Simulation summary

AgCoAsO4 (I-4); r²SCAN+U; V<sub>zz</sub> at the As nucleus: 0.113 ×10²¹ V/m²; quadrupole asymmetry parameter for arsenic: 0.00; As quadrupolar coupling magnitude: 0.850 MHz; maximum arsenic nuclear quadrupole resonance (NQR) frequency: 0.425 MHz; V<sub>zz</sub> at the O nucleus: 11.9 ×10²¹ V/m²; quadrupole asymmetry parameter for oxygen: 0.49
tetragonal CsBa<sub>2</sub>Mn<sub>2</sub>F<sub>11</sub> (No. 139); r²SCAN+U; V<sub>zz</sub> at the Cs nucleus: -8.06 ×10²¹ V/m²; quadrupole asymmetry parameter for cesium: 0.00; Cs quadrupolar coupling magnitude: 0.669 MHz; maximum cesium nuclear quadrupole resonance (NQR) frequency: 0.143 MHz; V<sub>zz</sub> at the Ba nucleus: -1.90 ×10²¹ V/m²; quadrupole asymmetry parameter for barium: 0.00
rhombohedral Li<sub>3</sub>Co<sub>4</sub>O<sub>8</sub> (No. 166); r²SCAN+U; V<sub>zz</sub> at the Li nucleus: -0.048 ×10²¹ V/m²; quadrupole asymmetry parameter for lithium: 0.80; Li quadrupolar coupling magnitude: 0.046 MHz; maximum lithium nuclear quadrupole resonance (NQR) frequency: 0.026 MHz
Y2ScRh5Si2 (P4/mbm); r²SCAN; V<sub>zz</sub> at the Si nucleus: -1.21 ×10²¹ V/m²; quadrupole asymmetry parameter for silicon: 0.48
Mg4Hf (I4/mmm); r²SCAN; V<sub>zz</sub> at the Hf nucleus: 14.6 ×10²¹ V/m²; quadrupole asymmetry parameter for hafnium: 0.00; Hf quadrupolar coupling magnitude: 1191 MHz; maximum hafnium nuclear quadrupole resonance (NQR) frequency: 255 MHz
AlZr4N3 (P63/mmc); r²SCAN; V<sub>zz</sub> at the Al nucleus: -4.93 ×10²¹ V/m²; quadrupole asymmetry parameter for aluminum: 0.00; Al quadrupolar coupling magnitude: 17.5 MHz; maximum aluminum nuclear quadrupole resonance (NQR) frequency: 5.24 MHz
tetragonal V<sub>4</sub>WMn<sub>5</sub> (No. 123); r²SCAN; V<sub>zz</sub> at the W nucleus: 4.54 ×10²¹ V/m²; quadrupole asymmetry parameter for tungsten: 0.00
NbS4 (C2/c); r²SCAN+rVV10; V<sub>zz</sub> at the Nb nucleus: -3.69 ×10²¹ V/m²; quadrupole asymmetry parameter for niobium: 0.43; Nb quadrupolar coupling magnitude: 28.6 MHz; maximum niobium nuclear quadrupole resonance (NQR) frequency: 4.69 MHz